Task: estimate the r2SCAN result for AlCu$_{2}$Ga$_{2}$ (P$\bar{3}$m1).
Answer: DOS within ~0.2 eV of E$_{F}$ 0.328 states/eV per atom, Drude plasma energy ħω_p averaged over directions 7.280 eV, Drude plasma frequency for light polarized in the basal plane 7.074 eV, bare c-axis plasma frequency ω$_{p}$,c 7.675 eV, directionally averaged resistivity–mean free path product 9.721 10⁻¹⁶ Ω m² and product of resistivity and electron mean free path in the ab plane 10.38 10⁻¹⁶ Ω m²

Q: What does HSE06 give for MoN$_{4}$Ta$_{2}$W (Amm2)?
A: The DOS within ~0.2 eV of E$_{F}$ is 0.323 states/eV per atom.